First-principles data

amorphous InGaZnO4 (cooled at 3 K/ps), O vacancy (charge +1); LAK on r²SCAN geometries (remark: not checked against measurements; a learned potential made the glass; such forms are almost never the stable ones; some sites may ionize in a larger cell); SD of the complete ESR hyperfine pattern from In, Ga and H (30-site average): 180.5 mT; minimum standard deviation of the full EPR spectrum due to In, Ga and H hyperfine coupling among 30 sites: 40.0 mT; second-moment width √M_2 of the whole EPR spectrum from In, Ga and H hyperfine couplings (highest of 30 sites): 681.7 mT; 1σ spread over 30 sites in the rms width of the full EPR spectrum due to In, Ga and H hyperfine splittings: 162.3 mT